Calculated properties

| crystal | symmetry | system | method | result |
|---|---|---|---|---|
| intermetallic NaSn3 | No. 221 | -1.2% uniaxial strain along [001] | PW91 | N(E) within ~0.2 eV of E_F 0.432 states/eV per atom |
| In2GaAsSb2 | No. 12 | C2 order with 50% unlike pairs | vdW-DF-cx | V/N 25.2 Å³ per atom |